Within GGA-PBEsol, Bi substituting for Pd in Pd3In7 in Im-3m (1 in 12) is found to have a DOS near E_F (about ±0.4 eV) of 0.290 states/eV per atom.
A neutral Sn_i center in Sn4Bi2P in R-3m (28-atom host supercell) was studied in vdW-DF-C09, where its DOS near E_F (about ±0.4 eV) equals 0.405 states/eV per atom.